{"compound": "Ga vacancy near the SiO2/GaN(1-100) interface", "system": "6.3 Å into the GaN from interface 1, site bonded to 4 N", "method": "HSE06", "remark": "one site in one model; shallow levels aren't counted; the defect moves or rebonds away from this site", "most stable defect charge state with the Fermi energy at the valence-band maximum of GaN [e]": 3, "q(EF = E_CBM), GaN [e]": -3}
{"compound": "theta-Al2O3", "system": "defect pair of a Mg-for-Al substitution and a Mg-for-Al substitution, charge +1, spin 3/2, on the Al site with 4 O at a mean 1.77 Å and the Al site with 6 O at a mean 1.93 Å, about C1 symmetry, nucleus: O with 2 Al at 1.82 to 1.92 Å and 1 Mg at 1.93 Å, 2.97 Å from the atom with the most spin", "method": "PBEsol on HSE06 geometries", "¹⁷O isotropic hyperfine coupling constant [MHz]": -10.8, "¹⁷O dipolar hyperfine coupling T (A∥ = a_iso + 2T) [MHz]": -24.9, "oxygen-17 quadrupole coupling constant (QCC) [MHz]": -6.36, "atomic spin population (Voronoi partitioning) [electrons]": 0.478}
{"compound": "reaction Ni(dmap)2* → Ni(CH3N(CH3)CH2C(CH3)O)(dmap)* + H* on Ni/Si-terminated NiSi(111) precovered with 2.6 H per nm²", "system": "1.54 nm² cell, dmap: 1-dimethylamino-2-propoxide", "method": "rev-vdW-DF2", "remark": "this method missed its lab check on clean surfaces' barriers; the layer rearranges into a higher form than its reference, and a lower one may exist", "activation energy (Ea) relative to the adsorbed reactant state [eV]": 1.76, "TS energy vs. gas-phase reactant [eV]": -2.23}
{"compound": "In_Hf point defect close to the interface of amorphous HfO2 on amorphous InGaZn4O7", "system": "layer: amorphous HfO2, distance from interface 2: 2.0 Å, bonded atoms: 8 O", "method": "HSE06", "remark": "one site in one model; includes a wider rearrangement of the stack; involves a charge at which the stack's own anions bond to each other; not converged with the cell's size; this method missed its lab check", "Hubbard U of the defect level, U_eff, with q = 0 as the middle charge state [eV]": 0.41}
{"compound": "breaking of the Ge-Si bond in a cluster model of SiGe, GeH2(SiH3)-SiH3, on reaction with OH⁻ in the aqueous phase", "system": "6 extra explicit H2O, [etchant] = 1 M, direct route, no adduct", "method": "LC-ωPBE-D3(BJ)/SMD//B3LYP-D4", "remark": "this method missed its lab check; no saddle was found, so a constrained structure stands in for it", "Gibbs free energy of the first transition state (Ge-O bond formation and Ge-Si bond cleavage) relative to the separated reactants at 25 °C [kJ mol⁻¹]": 129.7}
{"compound": "hydroxylated α-cristobalite SiO2(101) (single silanols, 4.9 OH/nm²)", "system": "band of the rock of CH3 bonded to C (mixed with the rock of CH2 bonded to C and O; the 3rd highest in wavenumber of 3 such; 3 modes per cell) at the reacting site after the step O-H* + Hf(OEt)4 → O-Hf(OEt)3* + EtOH, lateral cell size 1.6 nm²", "method": "rev-vdW-DF2", "remark": "not checked against measurements; the product may have lower forms", "integrated IR absorption intensity per cell, polarised along the surface normal [km/mol]": 0.4}
{"compound": "rutile GeO2", "system": "interstitial Mn, chemical potentials referenced to the elemental phases", "method": "r²SCAN with HSE06 band edges", "remark": "a lower state may be missing; an unsure finite-size correction; not checked against measurements", "defect formation energy at mid-gap [eV]": 0.85, "lowest-formation-energy charge state at midgap [e]": 3}
{"compound": "anatase polymorph of TiO2 with 3 V and 1 Li incorporated substitutionally at Ti sites for every 16 formula units", "system": "lowest-energy configuration found, zero stress, space group P1, axes of the ideal anatase cell with a ≤ b", "method": "PBEsol", "remark": "the same calculation in PBEsol on the r2SCAN+rVV10 structure missed its lab check", "a-axis high-frequency permittivity ε∞": 6.75, "ion-clamped dielectric constant along b": 6.58, "high-frequency dielectric constant along c": 6.24}
{"compound": "Rh-Al compound RhAl", "space_group": "Pm-3m, no. 221", "system": "vacancy-mediated Pd diffusion, occupying the Rh lattice site, associated with a missing Rh atom", "method": "RPBE on r²SCAN geometries", "remark": "not checked against measurements; an upper bound; activation energies built on it missed their lab check", "Em (3D) [eV]": 3.15, "highest transition-state energy among the impurity hops, referenced to the ground-state impurity–vacancy complex [eV]": 2.46}
{"compound": "gaseous ZnCl2(NHMe2)", "system": "name: dichloro(dimethylamine)zinc", "method": "G0W0@ωB97X-D3(BJ)//ωB97X-D3(BJ)", "remark": "not checked against measurements", "BE of occupied level 2 (levels counted from the highest, degeneracies grouped) [eV]": 10.8, "BE of occupied level 3 (levels counted from the highest, degeneracies grouped) [eV]": 11.2, "BE of occupied level 4 (levels counted from the highest, degeneracies grouped) [eV]": 11.6, "BE of occupied level 5 (levels counted from the highest, degeneracies grouped) [eV]": 11.8, "BE of occupied level 6 (levels counted from the highest, degeneracies grouped) [eV]": 13.2, "BE of occupied level 7 (levels counted from the highest, degeneracies grouped) [eV]": 14.7}
{"compound": "(110)-oriented silicon with hydrogen surface termination outside the reaction site", "system": "band of the antisymmetric Si-Cl stretch of Cl bonded to Si (2 modes per cell) at the reacting site after the step SiCl4(g) → SiCl3* + Cl* (at two bonded surface atoms (bare Si and bare Si)), lateral cell size 1.3 nm²", "method": "r²SCAN+rVV10", "remark": "the product may have lower forms", "average length of the stretching bonds [Å]": 2.047, "longitudinal interatomic force constant (Cartesian IFC) of the bond [eV/Å²]": 14.5}
{"compound": "CO* elimination from Ir(acac)(CO)2* to Ir(acac)(CO)* on Ir(211) precovered by 2.2 Si per nm²", "system": "1.82 nm² cell, acac: acetylacetonate", "method": "optB88-vdW//rev-vdW-DF2", "remark": "the same calculation in rev-vdW-DF2 missed its lab check on clean surfaces' barriers; it binds differently on the clean surface", "ΔEa,app (covered − clean), with gas-phase reference states [eV]": 1.02}
{"compound": "amorphous Ga-Zn oxide (Ga:Zn = 2:1)", "system": "Zn atom (bonded to 4 O; 3.75 Å from the defect) at an O vacancy (charge 0; the missing O was bonded to 2 Ga and 1 Zn; nearest metals Ga at 1.5 Å, Ga at 1.6 Å, Zn at 2.4 Å, Zn at 3.1 Å and Ga at 3.2 Å)", "method": "HSE06 on r²SCAN geometries", "remark": "such values missed their lab check; a learned potential made the glass", "⁶⁷Zn quadrupolar coupling constant C_Q [MHz]": -24.7}
{"compound": "bcc Mo symmetric tilt Σ9 (114)/[1-10] GB with Bi solute", "system": "Mo substitutional site, 1.3 Å off the boundary plane, 1 solute/0.84 nm²", "method": "r2SCAN", "remark": "this method missed its lab check", "E_seg vs. substitutional solute in bulk Mo (E_seg < 0: segregation favored) [eV]": -0.75}
{"compound": "amorphous indium gallium zinc oxide with an atomic ratio of In:Ga:Zn = 4:2:3", "system": "O atom (of those within 4 Å) whose 1s level changes most at an O vacancy (charge 0)", "method": "r²SCAN with a full core hole", "remark": "such values missed their lab check; a learned potential made the glass; some sites may ionize in a larger cell; some sites include a lasting rearrangement of the glass", "O K-edge XAS onset energy averaged over 23 sites (at a cross section of 0.25 Mb, broadened by 1 eV, aligned to the experimental ZnO peak) [eV]": 531.46, "photon energy at which the O K-edge absorption cross-section rises to 0.25 Mb (lowest of 23 sites, 1 eV broadening, calibrated on the experimental ZnO peak) [eV]": 530.71, "O K-edge onset (σ = 0.25 Mb, 1 eV broadening, calibrated to expt. ZnO peak, max. of 23 sites) [eV]": 532.35, "1σ dispersion in the onset position of the oxygen K absorption edge over 23 sites [eV]": 0.43, "mean O K-edge absorption onset over the 3 sites bonded to 2 In, 1 Ga and 1 Zn (cross-section threshold 0.25 Mb, 1 eV broadening, calibrated to the measured ZnO peak) [eV]": 531.80, "average O K-edge XAS onset for the 4 atoms with 3 In and 1 Zn nearest neighbors (σ_abs = 0.25 Mb, 1 eV broadening, calibrated against the measured peak of ZnO) [eV]": 531.28}
{"compound": "hydroxylated bixbyite In2O3(111), with 3.4 bridging OH per nm²", "system": "reaction O-H* + InBr3 → O-InBr2* + HBr (first ligand exchange), 1.78 nm² cell", "method": "ωB97M-V//r²SCAN+rVV10", "remark": "r2SCAN+rVV10 missed its lab check on barriers; the saddle may be that of another motion", "activation energy from the adsorbed state [eV]": 2.05, "ΔE‡ measured from the infinitely separated reactants [eV]": -0.53, "ΔE‡_rev (referenced to an intermediate) [eV]": 0.42, "overall reaction barrier, maximum energy rise from any state to a subsequent state, including product desorption [eV]": 2.34}
{"compound": "GaN(10-10) with 2.0 × 10¹⁴ OH cm⁻² replaced by Br, starting from one OH per top Ga and one H per top N", "system": "lateral cell area of 0.99 nm²", "method": "RPBE//r²SCAN+rVV10", "ΔE_vac vs. the unmodified surface (referenced to the potential deep in the slab) [eV]": 0.47}
{"compound": "reaction Al(CH3)2(Cp)* → Al(CH3)2* + (Cp)* on Al-terminated NiAl(100)", "method": "RPBE//rev-vdW-DF2", "remark": "an adsorbate's ring lies on the surface, and has nearly left its metal; no saddle was found on the path", "ΔE_max of the proposed path vs. adsorbed reactant [eV]": 0.05}
{"compound": "P-for-Ru substitution at the CSL interface of RuAl(110) and 3C-SiC(111) (Si-terminated)", "system": "substitution at the most open Ru site, coverage one solute per 1.64 nm², 13 and 20 surface cells matched, relative rotation 16.1°, SiC strained 0.8% and -1.3%", "method": "r2SCAN", "remark": "not checked against measurements; an idealized interface, with no sites tried inside the SiC; the host has moments that may be an artifact; the solute relaxes over 1 Å off that site", "E_seg relative to a substitutional site in bulk RuAl (negative if bound) [eV]": -0.18}
{"compound": "IrO2", "space_group": "P42/mnm", "system": "Na on Ir's site", "method": "RPBE on r²SCAN geometries", "remark": "not checked against measurements", "heat of solution of sodium (references: bulk Na and bulk Ir) [eV]": -0.66}
{"compound": "orthorhombic S3Sb2", "system": "Sn-for-S substitution, Wyckoff position 4c, coordinated by 3 Sb at an average distance of 2.75 Å", "method": "HSE06", "remark": "a charge may not be stable; a further charge may be stable", "highest stable charge q [e]": 6}
{"compound": "an N vacancy near the interface of Si3N4 on the polar faces of GaN", "system": "1.4 Å into the amorphous Si3N4 from interface 2, the N face, (000-1), of GaN against Si3N4", "method": "r2SCAN", "remark": "one site in one model; one charge is only metastable; the same calculation in HSE06 missed its lab check", "(+1/0) charge transition level above the VBM of GaN [eV]": 2.63}
{"compound": "initially bare tetragonal SrTiO3(001), TiO2-ended, after replacing 14.9 O per nm² by S", "system": "lateral cell area of 1.21 nm²", "method": "r²SCAN+rVV10", "remark": "a rebuilt layer, which a real surface needn't reach", "q_Ti from Bader analysis before modification, averaged over surface Ti that will bond to 1 added S [e]": 2.34, "mean atoms-in-molecules (AIM) Bader charge after the modification for surface Ti having 1 added S in its coordination shell [e]": 2.26, "mean Ti–O back-bond length before modification, for back bonds that stay intact, surface Ti bonded to 1 of the added S [Å]": 1.956, "mean bond distance from surface Ti carrying 1 added S to its back-bonded O neighbors, intact bonds, after modification [Å]": 1.970}
{"compound": "hydroxylated (-111) face of monoclinic-phase HfO2 with singly coordinated OH at 2.3 nm⁻² and bridging OH at 2.3 nm⁻²", "system": "band of the bend of OH bonded to two Hf (the higher in wavenumber of 2 such; one mode per cell) at the reacting site before the step O-H* + AlEt3 → O-AlEt2* + C2H6, lateral cell size 1.3 nm²", "method": "PBEsol", "remark": "not checked against measurements; rough, from few k-points", "IR intensity per cell summed over both in-plane directions [km/mol]": 120}
{"compound": "O interstitial at SiO2/polar Al0.25Ga0.75N interfaces", "system": "0.4 Å into the amorphous SiO2 from interface 2, the N face, (000-1), of Al0.25Ga0.75N against SiO2, bonded to 1 N + 1 Si at charge +1, bonded to 1 Al + 1 Ga + 1 Si at charge -2", "method": "HSE06", "remark": "one site in one model; this method missed its lab check", "a_iso (14N, atom with the most spin, q = +1) [MHz]": 36.2}
{"compound": "Sc-Al compound ScAl", "space_group": "Pm-3m, no. 221", "system": "vacancy-mediated Co diffusion, substitutional on the Al site, paired with an Al vacancy, chemical potentials limited by the elemental phases or spontaneous vacancy formation, competing compounds neglected", "method": "RPBE on r²SCAN geometries", "remark": "the same calculation in r2SCAN missed its lab check; the whole cell distorts, so it may depend on the cell's size; an upper bound; diffusion in real samples may be far faster", "Ea for diffusion, equilibrium cv, Sc-rich [eV]": 2.65, "Ea for diffusion, equilibrium cv, Al-rich [eV]": 3.51}
{"compound": "clean RuAl(110) surface", "system": "C atom (bonded to H, 2 C and Ru; C-C 1.42 to 1.43 Å, C-Ru 2.22 Å; one of 3 alike) of intact adsorbed Ru(EtCp)2, adsorbed at a surface density of 1.00 × 10¹⁴ per cm²", "method": "RPBE ΔSCF on r²SCAN+rVV10 geometries", "remark": "not checked against measurements; partly dissociated, with a bond stretched by over 18%; at best metastable, as a reacted form is lower; a charge-transfer final state, so the main line may lie higher", "core-level C 1s binding-energy shift (relative to C bonded to H, 2 C and Ru in gaseous Ru(EtCp)2, a mean over 3 such atoms, after adding the adsorbate-free surface's work function) [eV]": -0.35}
{"compound": "reaction Zr(cyclo[C(CH2)CHCHCHCH])* → Zr* + cyclo[C(CH2)CHCHCHCH]* on Al-terminated D023-ZrAl3(110)", "method": "rev-vdW-DF2", "remark": "this method missed its lab check; a much lower path may exist", "activation energy (Ea) relative to the adsorbed reactant state [eV]": 2.56}
{"compound": "Y adatom on single-layer 1T-SnS2", "method": "transition-state theory on r²SCAN+rVV10", "remark": "this method missed its lab check on barriers; the search for paths was incomplete; may depend on the cell and k-mesh; the prefactor is assumed, and may be tenfold off", "k_hop per path along the easiest direction (T = 25 °C) [s⁻¹]": 2.8e-05, "k_hop per path along the easiest direction (T = 100 °C) [s⁻¹]": 0.11, "k_hop per path along the easiest direction (T = 250 °C) [s⁻¹]": 1400, "k_hop per path along the easiest direction (T = 400 °C) [s⁻¹]": 290000}
{"compound": "GaAs(110) clean surface", "system": "reaction AlMe3 → AlMe2* + Me* (dissociative adsorption), 1.35 nm² slab cell", "method": "transition-state theory on RPBE//r²SCAN+rVV10", "remark": "r2SCAN+rVV10 missed its lab check on barriers", "log rate (base 10, s⁻¹ per free site) with the gas at 1 Torr as the initial state, at 400 °C": -2.0}
{"compound": "Al(111) with no preadsorbed species", "system": "band of the Al-Cl stretch of Cl bonded to Al and Mo (2 modes per cell) at the reacting site after the step MoCl5 → MoCl4* + Cl*, lateral cell size 1.1 nm²", "method": "PBEsol", "remark": "such values missed their lab check in r2SCAN+rVV10; the product may have lower forms", "harmonic vibrational frequency (intensity-weighted average) [cm-1]": 321}
{"compound": "cleavage of CH3CH2CH* into CH3CH2C* and H* on Al/Cu-terminated η2-CuAl(001) (setting with b shortest and a longest)", "method": "harmonic transition-state theory on RPBE//rev-vdW-DF2", "200 °C forward rate constant, log10(k/s⁻¹)": -4.4, "300 °C forward rate constant, log10(k/s⁻¹)": -1.3, "400 °C forward rate constant, log10(k/s⁻¹)": 0.9, "log10 of the reverse reaction rate per site in s⁻¹ at unit coverages and 300 °C": 3.0}